Calculated properties

CH3CH2OH* → CH3CHOH* + H* on Ru(0001) precovered with 5.9 CH3/nm², slab area 1.02 × 10⁻¹⁴ cm² per cell; r²SCAN+rVV10//rev-vdW-DF2 (remark: the same calculation in rev-vdW-DF2 missed its lab check on clean surfaces' barriers; it binds differently on the clean surface); difference in gas-referenced transition-state energy between the covered and clean surfaces (covered − clean): 0.60 eV